Computed values

V_O near the SiO$_2$/Si$_{0.75}$Ge$_{0.25}$(110) interface, Si$_{0.75}$Ge$_{0.25}$ strained to Si (distance to interface 1 = 3.5 Å, in a-SiO$_2$, Si coordination number 2) was studied in r²SCAN (remark: one site in one model; shallow levels aren't counted), where its q (E$_{VBM}$ ≤ E$_F$ ≤ E$_{CBM}$, Si$_{0.75}$Ge$_{0.25}$) equals 0.00 e. Within TASK, As substituting for Si near the interface of HfO$_2$/SiO$_2$ on Si$_{0.75}$Ge$_{0.25}$(001) pseudomorphically strained to Si (3.1 Å into Si$_{0.75}$Ge$_{0.25}$ from interface 1 (top (001) face of Si$_{0.75}$Ge$_{0.25}$, in contact with SiO$_2$)) (remark: one site in one model; shallow levels aren't counted) is found to have a q (E$_{VBM}$ ≤ E$_F$ ≤ E$_{CBM}$, Si$_{0.75}$Ge$_{0.25}$) of 1 e.